Simulation summary

## 1,3-dimethylimidazol-2-ylidene adsorbed on bare Cu(111), associative (non-dissociative) adsorption at 1.14 nm⁻²
rev-vdW-DF2 results
shortest bond from adsorbate C to surface Cu: 1.99 Å